Simulation summary

Compound  Symmetry  System  Functional  Root-mean-square displacement of Ba along one axis at 298 K by PBEsol [Å]
Ba₃SnO  P6₃/m, no. 176  element: Ba  PBEsol, harmonic  0.138